Simulation summary

compound; symmetry; system; functional; remark; surface energy σ [J m-2]
NbPtAu(001) surface; Cmcm; 4.6 Å thin film; r2SCAN; -; 1.67
MgScPt(001) surface; Pnma; 12.4 Å thin film; PET-MAD-S 1.6 (machine-learned potential); -; 1.30
lacunar spinel V4GaS8(001) surface; F-43m; 4.8 Å thin film; PET-OMat-S (machine-learned potential); -; 0.28
ScMnGe(001) surface; P4/nmm; 6.7 Å thin film; PBEsol+SOC; -; 1.02
ordered Mg0.5Zn0.5Se0.75Te0.25(010) surface; Cm; 6.3 Å thin film; MACE-MPA-0 (machine-learned potential); -; 0.35
cubic BaSi2(001) surface; -; 8.3 Å thin film; LDA; doubtful: it includes the strain energy of another functional's geometry; 0.88
CaRu2O6; P-31m; (11-20) surface, 7.8 Å film; PBEsol; -; 0.96
YAgS2(100) surface; C2/m; 13.0 Å thin film; r2SCAN; -; 0.40